LAK on r2SCAN geometries predicts that an O atom (bonded to 2 In and 2 Zn; 3.81 Å from the defect) at interstitial H (charge +1; as a hydroxyl; nearest metals Zn at 2.2 Å, In at 2.5 Å, In at 2.6 Å, Ga at 2.6 Å and In at 2.7 Å) in InGaZnO4 in the amorphous phase (remark: such values missed their lab check; a learned potential made the glass) has a ¹⁷O C_Q of -3.17 MHz.